Simulation summary

Task: estimate the DFT (PBE) result for Ni on the Cu site in Au₂Cu (space group No. 164) (1 in 9).
Answer: cell parameter a 2.896 Å, lattice constant c 6.688 Å, ⟨d⟩ from the doped site to its 12 NNs 2.770 Å and lattice volume change on a per-atom basis -0.338 %

Task: estimate the revPBE result for a 2D slab of ordered WS₁.₅Se₀.₅ (remark: doubtful).
Answer: E_vac − E_CBM 3.26 eV

Q: What does DFT-LDA give for a 2D slab of beta-H₂NiO₂ (2 layers)?
A: The E_vac − E_VBM is 2.00 eV.

Q: What does PBE+D3(BJ) give for a sheet of Hf4Se3S5 (space group Cm) (1 layer)?
A: The energy of cleavage is 0.41 J/m^2.

Experimentally, ZrO2 (phase not stated) has an electron affinity of 2.07 eV.
Task: estimate the DFT-LDA result for the (001) surface plane of rutile-type ZrO₂ (space group No. 136) (8.1 Å film).
Answer: E_vac − E_CBM 2.46 eV

Task: estimate the r²SCAN+rVV10 result for the (112̄0) surface plane of WC-type NbN (7.3 Å film).
Answer: electronic density of states near the Fermi level (within about 0.2 eV) 0.514 states/eV per atom

Task: estimate the DFT (PBE) result for the (010) surface plane of RhIrO₄ (space group No. 65) (12.9 Å film).
Answer: electronic density of states near the Fermi level (within about 0.2 eV) 0.683 states/eV per atom

Q: What does DFT (PBEsol) give for the neutral C vacancy (site 3 of 3) in ZrTa₄C₅ (space group No. 166) (40-atom cell)?
A: The electronic density of states near the Fermi level (within about 0.4 eV) is 0.302 states/eV per atom.

Q: What does PBE+U give for the neutral Cu vacancy in CuCrS₂ (space group No. 160) (28-atom cell) (remark: doubtful: the moment doesn't fit the electron count, so bands are partly filled on this k-mesh)?
A: The total magnetization of the cell is 20.15 Bohr magnetons and the maximum spin magnetic moment on a single atom is 3.161 Bohr magnetons.

Q: What does DFT (PBEsol) give for Y₄BiSbS₃ (space group No. 187)?
A: The formation energy from the elements is -1.52 eV atom⁻¹.

Q: What does PBEsol+D3(BJ) give for the neutral In vacancy (site 2 of 2) in ordered In₀.₄Ga₀.₂Al₀.₄P (space group No. 8) (30-atom cell)?
A: The calculated electronic gap between occupied and empty levels is 0.000 eV.

Task: estimate the optB88-vdW result for a 2D slab of NbSe₂.
Answer: WF 5.66 eV

When bulk PbTe (rocksalt, Fm-3m) is measured, the smallest direct gap is 0.32 eV (300 K).
Task: estimate the DFT-LDA result for the (001) surface plane of rock-salt PbTe (9.6 Å film).
Answer: calculated lowest direct bandgap 0.780 eV

Task: estimate the r2SCAN meta-GGA result for Mo.
Answer: electronic density of states near the Fermi level (within about 0.2 eV) 0.572 states/eV per atom and average electron speed at the Fermi level 8.261 10⁵ m/s

Task: estimate the DFT (PBE) result for InGa₃Al₂P₆ (space group No. 156).
Answer: cell parameter a 3.934 Å and lattice constant c 19.46 Å

Task: estimate the DFT-LDA result for a (100) film of HfO2 (about 9 Å thick).
Answer: E_vac − E_VBM 5.57 eV

Q: What does r²SCAN+D3(BJ) give for Tl₃Ga₃Se₅Te (space group No. 8)?
A: The cell parameter a is 20.29 Å, the lattice parameter b is 3.967 Å, the lattice constant c is 9.552 Å, the mass density is 6.493 g/cm^3, the mean distance to the closest neighbouring atom is 2.508 Å and the β (conventional cell) is 116.5 deg.

Q: What does DFT-LDA give for the (110) surface of Sc2InGaN4 (space group P4/mmm) (9.0 Å film) (remark: doubtful: it includes the strain energy of another functional's geometry)?
A: The surface energy per unit area is 1.15 J/m^2.

Task: estimate the DFT-LDA result for the (001) surface plane of Ni₃In₂Bi₂ (space group No. 12) (5.1 Å film).
Answer: electronic density of states near the Fermi level (within about 0.2 eV) 0.581 states/eV per atom

Q: What does r²SCAN+SOC give for the neutral Se vacancy (site 5 of 5) in Zn₆SSe₅ (space group No. 156) (36-atom cell, from the pure elements) (remark: doubtful: it includes the strain energy of another functional's geometry)?
A: The defect formation energy is 3.75 eV.

Q: What does DFT-LDA give for a 2D slab of In₂SbI (space group No. 186) (1 layer) (remark: doubtful)?
A: The E_vac − E_CBM is 4.05 eV.

Q: What does LAK give for the (001) surface plane of NaMgAs (space group No. 129) (14.2 Å film) (remark: doubtful: it includes the strain energy of another functional's geometry)?
A: The surface energy per unit area is 0.32 J/m^2.

Q: What does PET-OMat-S (machine-learned potential) give for Co₃RuSi₈ (space group No. 221)?
A: The Hill-averaged shear modulus GH is 65.36 GPa, the Hill-averaged Young's modulus is 174.2 GPa, the elastic tensor component C11 is 233.1 GPa, the elastic tensor component C12 is 143.0 GPa, the elastic tensor component C44 is 83.90 GPa and the maximum phonon frequency at Γ (simulation cell) is 393.3 cm^-1.

Task: estimate the optB86b-vdW result for the (010) surface of MgZnO2 (space group Pmc21) (16.8 Å film).
Answer: E_vac − E_CBM 3.62 eV

Q: What does DFT (PBE) give for Se on the P site (site 3 of 4) in Al₂InP₂As (space group No. 8) (12.5% Se)?
A: The cell parameter a is 21.20 Å, the lattice parameter b is 4.043 Å, the lattice constant c is 7.091 Å, the ⟨d⟩ from the doped site to its 4 NNs is 2.648 Å and the lattice volume change on a per-atom basis is 1.628 %.

Task: estimate the TPSS result for the (112̄0) surface plane of ordered CdSe₀.₅Te₀.₅ (space group No. 156) (6.7 Å film).
Answer: E_vac − E_CBM 3.75 eV

Q: What does PET-OMat-S (machine-learned potential) give for the neutral S vacancy (site 4 of 5) in ordered Cd₀.₂Mg₀.₈S (space group No. 8) (30-atom cell, from the pure elements)?
A: The defect formation energy is 3.60 eV.

Q: What does DFT (PBE) give for the (101̄1) surface plane of AlCu (space group No. 166) (4.8 Å film)?
A: The WF is 4.39 eV.

Task: estimate the DFT (PBE) result for ordered K₀.₅Rb₀.₅Mg₂AsS (space group No. 21).
Answer: mass density 2.369 g/cm^3, mean distance to the closest neighbouring atom 2.597 Å, cell parameter a 6.514 Å, lattice parameter b 14.40 Å, lattice constant c 6.514 Å and average distance from Rb to its 4 nearest neighbors 3.257 Å

Task: estimate the AM05 result for the neutral O vacancy in La₂PbSnO₆ (space group No. 148) (30-atom cell, from the pure elements) (remark: doubtful: it includes the strain energy of another functional's geometry).
Answer: defect formation energy 4.02 eV

Task: estimate the HSE06@PBE result for the (111) surface of K2S (space group Fm-3m) (16.6 Å film).
Answer: E_vac − E_CBM 0.89 eV

Task: estimate the DFT (PBE) result for ordered GeS₀.₄Te₀.₆ (space group No. 8).
Answer: calculated lowest direct bandgap 0.474 eV